First-principles data

With HSE06, we obtain for the Al–F complex (Al$_{Ga}$–F$_{i}$) in wurtzite GaN in P6$_{3}$mc, no. 186 (charge 0, spin 1/2, about Cs symmetry, nucleus: N with 3 Ga at 1.88 to 1.94 Å and 1 F at 2.10 Å, with the most spin) (remark: this charge is never the stable one) an isotropic hyperfine parameter A$_{iso}$ of ¹⁴N of 32.7 MHz, a ¹⁴N anisotropic hyperfine constant b (A∥ = a + 2b) of 39.3 MHz, an e²Qq/h (¹⁴N) of 3.88 MHz, a η of 0.01, a Voronoi atomic spin population ρ of 0.797 electrons and a N$_{s}$↑ − N$_{s}$↓ in the atom's PAW sphere of 0.022 electrons.
Calculations on the C–Mg complex (C$_{N}$–Mg$_{Al}$) in 2H-AlN (charge 0, spin 1, about Cs symmetry, nucleus: N with 4 Al at 1.87 to 1.92 Å, 3.11 Å from the atom with the most spin, mean of 2 alike) with r2SCAN on HSE06 geometries (remark: the ground state is unsure; in a test radical the isotropic part was over 25% off the all-electron value) yield an isotropic hyperfine parameter A$_{iso}$ of ¹⁴N of 2.68 MHz and a ¹⁴N anisotropic hyperfine constant b (A∥ = a + 2b) of 1.92 MHz.
Calculations on interstitial Rh in β-Si3N4 in P63/m (charge 0, spin 1/2, about C1 symmetry, nucleus: N with 3 Si at 1.74 to 1.76 Å and 1 Rh at 2.43 Å, 2.43 Å from the atom with the most spin) with HSE06 yield an isotropic hyperfine parameter A$_{iso}$ of ¹⁴N of 3.08 MHz, a ¹⁴N anisotropic hyperfine constant b (A∥ = a + 2b) of 1.12 MHz, an e²Qq/h (¹⁴N) of -1.59 MHz, a η of 0.15, a Voronoi atomic spin population ρ of 0.014 electrons and a N$_{s}$↑ − N$_{s}$↓ in the atom's PAW sphere of 0.001 electrons.
Calculations on the Al–Be complex (Al$_{B}$–Be$_{B}$) in h-BN (at the measured lattice, charge +1, spin 1, about C1 symmetry, nucleus: N with 2 B at 1.44 to 1.45 Å and 1 Be at 1.58 Å, 2.73 Å from the atom with the most spin) with PBEsol on HSE06 geometries yield an isotropic hyperfine parameter A$_{iso}$ of ¹⁴N of 2.25 MHz, a ¹⁴N anisotropic hyperfine constant b (A∥ = a + 2b) of 5.83 MHz, an e²Qq/h (¹⁴N) of 2.63 MHz and a Voronoi atomic spin population ρ of 0.246 electrons.